Formula, Space group, System, Method, Remark, Average distance from each atom to its closest neighbor [Å], Average distance from the Fe site to its 12 nearest neighbors [Å]
FeCo3, Pm-3m, with the lattice vectors of TiCo3, DFT (PBEsol), doubtful, 2.513, 2.513